Task: estimate the r²SCAN+rVV10 with HSE06 band edges result for the point defect Li_Cd in MgCd3S4 in P-43m.
Answer: no. of unpaired electrons for defect charge +1 0.00, no. of unpaired electrons for defect charge 0 1 and no. of unpaired electrons for defect charge -1 0.00

Task: estimate the r²SCAN+rVV10 with HSE06 band edges result for the point defect F_Se in Zr2SeS3 in C2/m (in the growth that favours it most).
Answer: formation energy (EF = Eg/2) 0.16 eV

Q: What does r²SCAN+rVV10 give for La6OsI10(0 0 1) in P-1 (outermost layer I, subsurface I and I, from the bulk band edges)?
A: The E_vac − E_VBM is 4.05 eV.

Task: estimate the DFT-r2SCAN result for the (112) surface of Sr2Cu3O4Br2 in I4/mmm (ending in Cu2O2 over Sr and, on the other side, ending in Sr over CuO2Br2).
Answer: surface energy γ̄ (mean of top and bottom surfaces) 0.75 J m-2 and isotropic part of the mean tensile surface stress 1.3 N/m

Task: estimate the DFT-HSE06 result for orthorhombic antimony triselenide(2 0 1) (outermost layer Se, subsurface Sb, from the bulk band edges).
Answer: electron affinity (EA) 4.09 eV
Experiment gives Sb2Se3 (Pnma) an electron affinity of 4.15 eV.

Task: estimate the DFT-r2SCAN result for Zr5Ge3(10-10) in P6_3/mcm (outermost layer Ge, subsurface Zr).
Answer: E_vac − EF 4.29 eV

Task: estimate the r²SCAN+U result for wolframite-type nickel molybdate(0 1 0) (outermost layer 2 O, subsurface Ni).
Answer: sphere-integrated magnetisation of the outermost nickel atoms 1.63 μB

Q: What does DFT-r2SCAN give for Nb4GaC3(10-11) in P6_3/mmc (outermost layer Nb, subsurface C (out of NbC), Ga (out of NbGa), Nb (out of NbGa), Nb, Nb, C, C, NbC, NbGa, C, Nb (out of NbGa) and Nb and, on the other side, outermost layer Ga (out of NbGa), subsurface Nb, Nb, C, NbC, Ga (out of NbGa), C, Nb (out of NbGa), Nb, Nb (out of NbC), Nb, C, C, C and NbC)?
A: The surface energy γ̄ (mean of top and bottom surfaces) is 2.31 J m-2 and the isotropic part of the mean tensile surface stress is 3.1 N/m.